When a surface Co atom (bonded to H and 9 Co; level with the adsorbate-free surface's top heavy atom; one of 4 alike) beside the adsorbed product of the step SiH3* → SiH2* + H* (earlier: SiH4 dissociates at its bond to H) on clean Co(0001) (surface coverage 1.19 nm⁻²) is calculated with PBEsol ΔSCF on r2SCAN+rVV10 geometries (remark: its lab check passed, but had no case like this; its calibration, in a metal, may not carry over; the product may have lower forms; about the mean of a spin-split line), the core-level Co 2p3/2 binding energy (from the Fermi level, calibrated to one measured line) is 778.19 eV.